HSE06 on r2SCAN geometries predicts that a hydroxyl's O at interstitial H (charge -1; with two electrons trapped on metals) in reduced-density amorphous InGaZnO4 (ρ = 5.53 g cm⁻³) (remark: such values missed their lab check; a learned potential made the glass; some sites may ionize in a larger cell; some sites aren't minima in HSE06; most sites include a lasting rearrangement of the glass; most sites are probably less stable than at charge +1) has a 32-site mean of the magnitude of C_Q = eQV_zz/h for O-17 of 5.93 MHz, a minimum magnitude of the ¹⁷O quadrupolar coupling constant C_Q over 32 sites of 3.87 MHz, an unsigned ¹⁷O QCC (C_Q), max. over 32 sites of 7.38 MHz, a 1σ spread in the magnitude of C_Q(¹⁷O) across 32 sites of 0.90 MHz, an average magnitude of C_Q = e²qQ/h for ¹⁷O over the 5 sites with a bonding environment of 1 Ga and 1 Zn of 6.66 MHz and a size of the quadrupole coupling C_Q of ¹⁷O (mean over the 3 sites where it's bonded to 2 In) of 5.90 MHz.